Simulation summary

compound	symmetry	case	method	remark	electron affinity [eV]	observed
rocksalt LiBr	Fm-3m	(001) face, 13.5 Å thick	HSE06@PBE	-	1.30	-
ScSbSeTe2	R3m	sheet, 1 layer	rev-vdW-DF2	doubtful	4.95	-
Cd2HgSSe2	Imm2	(100) face, 4.3 Å thick	PBE+D3(BJ)	-	4.06	-
SnO	Pmn21	2D slab, 3L	rVV10	-	3.34	SnO (P4/nmm): electron affinity 3.8 eV (printed film about 4 nm thick, UPS)
InBr	Cmcm	(010) face, 18.1 Å thick	PBEsol	-	3.39	-
CdO	Fm-3m	(001) surface, 7.1 Å film	HSE06	-	4.60	-
BiGaS3	-	sheet	LDA	-	4.85	-
NaBiS2	R-3m	(11-20) face, 12.2 Å thick	rSCAN	-	3.03	-
PtS2	P-3m1	2D slab, 4L	HSE06	-	4.84	-
SnGeS2	Cm	(010) surface, 4.0 Å film	PBE	-	3.64	-
matlockite-type BaFI	P4/nmm	(100) face, 6.9 Å thick	PBEsol	-	1.57	-
KCl	-	(110) film, about 9 Å thick, with Cs for the outermost K	r2SCAN	-	0.41	-